First-principles data

Formula	Case	Method	Remark	O 1s binding energy shift in the initial-state approximation, relative to the O mean in the pristine film [eV]	Initial-state O 1s core-level binding energy shift relative to the same atom in the defect-free structure [eV]
InGaZnO4 in the amorphous state	O atom (bonded to 2 Ga and 2 Zn; 3.25 Å from the defect) at interstitial H (charge -1; as a hydroxyl; nearest metals Ga at 2.3 Å, Ga at 2.4 Å, Ga at 2.7 Å, Zn at 2.7 Å and Zn at 2.7 Å)	r²SCAN	not checked against measurements; a learned potential made the glass; the structure isn't a minimum in HSE06; it may ionize in a larger cell; metals trap two of the electrons, and in HSE06 such forms are almost never as stable as charge +1; includes a lasting rearrangement of the glass; without the cell's charged background, about 0.2 eV higher per unit of positive charge; with the core hole its sign may differ	-0.10	-0.35